Computed values

monoclinic hafnium dioxide, Ir substitutional on Hf, charge -2, spin 1/2, about C1 symmetry, nucleus: Hf with 7 O at 2.05 to 2.27 Å and 1 Ir at 2.85 Å, 2.85 Å from the atom with the most spin by HSE06 (remark: hardly checked against measurements for such a metal; this charge is never the stable one; the isotropic part lacks core polarization) => principal component of A(¹⁷⁷Hf) with the smallest absolute value -4.54 MHz, ¹⁷⁷Hf HFC principal value Aii (second largest in magnitude) -5.28 MHz, ¹⁷⁷Hf A-tensor eigenvalue of largest magnitude -6.17 MHz
hafnium orthosilicate (I41/amd), Sb substitutional on Hf, charge -2, spin 1/2, about D2d symmetry, nucleus: Hf with 8 O at 2.03 to 2.39 Å, 3.64 Å from the atom with the most spin, mean of 4 alike by HSE06 (remark: this charge is never the stable one; the isotropic part lacks core polarization) => principal component of A(¹⁷⁷Hf) with the smallest absolute value -3.01 MHz, ¹⁷⁷Hf HFC principal value Aii (second largest in magnitude) -4.21 MHz, ¹⁷⁷Hf A-tensor eigenvalue of largest magnitude -5.54 MHz